Computed values

Crystal	Symmetry	Case	Method	Remark	Result
Co3Pd3Ni intermetallic	R3m	(11-20) facet, film thickness 5.2 Å	DFT (PBEsol)	-	mean NN distance 2.407 angstrom; distance between the top and bottom atomic planes of the slab 4.152 angstrom; shortest interatomic contact 2.288 angstrom
Ti2Rh	I4/mmm	-	PET-OMat-S (machine-learned potential)	-	cell volume per atom 15.4 Å^3/atom
FrMnBr3	P63/mmc	neutral Fr vacancy, 30-atom cell	DFT (r2SCAN)	not the ground state	calculated max. energy gap near EF 2.130 eV; calculated energy separation between the highest filled and lowest empty states 0.000 eV
Ca4Sb2S	I-42d	-	DFT (r2SCAN)	-	lattice parameter a 9.144 angstrom; c 9.475 angstrom
CoPd4Ni3 intermetallic	P3m1	-	DFT (r2SCAN)	-	vt (polycrystal) 2.438 km s⁻¹; elastic-constant Debye temperature TD 347.1 K
LuSbI6	C2	-	DFT (LDA)	-	calculated Eg^dir 2.539 eV
titanium niobium tungsten carbide TiNb2WC2	Pm	O_C (next to 5 Nb and 1 Ti), 1 in every 8 substituted	DFT (PBEsol)	-	density of states N(E) averaged over approximately EF ± 0.4 eV 0.448 states/eV per atom
Pd7In3 intermetallic	C2/m	(010) facet, film thickness 8.2 Å	r²SCAN+SOC	-	density of states N(E) averaged over approximately EF ± 0.2 eV 0.394 states/eV per atom
TaNb3Cr3	P6mm	-	DFT (r2SCAN)	-	density of states N(E) averaged over approximately EF ± 0.4 eV 0.869 states/eV per atom; ΔE_mix vs. P6/mmm Ta4Cr3 and P6/mmm Nb4Cr3 1.143 meV/atom
KRuTeO6	P312	(11-20) facet, film thickness 10.4 Å	DFT (PBEsol)	not the ground state; doubtful	ionization potential (IP) 5.76 eV
scandium ruthenium germanide Sc4Ru7Ge6	Im-3m	As_Ge, 1 in every 12 substituted	PET-OMAD-S (machine-learned potential)	-	ΔE_sub -0.53 eV
Hf3ZrMo2Si4	Amm2	-	DFT (r2SCAN)	-	density of states N(E) averaged over approximately EF ± 0.4 eV 0.335 states/eV per atom; GH 116.3 GPa; modulus of elasticity (Hill average) 287.1 GPa; ΔE_mix vs. P4/mbm Hf2MoSi2 and P4/mbm Zr2MoSi2 0.442 meV/atom; polycrystalline Poisson's ratio ν (Hill average) 0.234; polycrystalline P-wave velocity 6.019 km s⁻¹